B2Rh3Sc in P6/mmm, no. 191; r2SCAN-L; atomic volume: 13 Å³/atom
Ru3Ti2Y in P4/mmm, no. 123; PET-OMat-S (machine-learned potential); single-crystal elastic constant C44: 57.82 GPa; νH: 0.313; speed of sound (longitudinal, polycrystalline): 5.553 km s⁻¹; transverse acoustic velocity vT in polycrystalline form: 2.894 km s⁻¹; ΘD (elastic): 380.8 K
C2Hf3N in P-3m1, no. 164; MACE-MPA-0 (machine-learned potential); atomic volume: 12 Å³/atom
SrGdAu2Ga2 in P-3m1; DFT-LDA; density of states within about 0.2 eV of the Fermi energy: 0.627 states/eV per atom; spin polarisation of the electronic states near the Fermi level: -14.49 %; largest on-site spin moment: 6.923 Bohr magnetons
ZrNiAgAl in P-3m1; GGA-PBEsol; B0: 140 GPa
Ca2LaNiSr in P4/mmm, no. 123, -0.75% equibiaxial strain in (100); r2SCAN meta-GGA; atomic volume: 36 Å³/atom
AuCa2CuP2 in P-6m2, no. 187; GGA-PBEsol; single-crystal elastic constant C33: 88.54 GPa; single-crystal elastic constant C44: 36.81 GPa; νH: 0.269; speed of sound (longitudinal, polycrystalline): 4.847 km s⁻¹; transverse acoustic velocity vT in polycrystalline form: 2.725 km s⁻¹; ΘD (elastic): 337.3 K
Mg3CdO4 in P-43m; SevenNet-0 (machine-learned potential); isotropic shear modulus μ (Hill approximation): 38.27 GPa; VRH Young's modulus: 102.7 GPa; single-crystal elastic constant C11: 134.8 GPa; single-crystal elastic constant C12: 95.38 GPa; single-crystal elastic constant C44: 59.58 GPa; νH: 0.342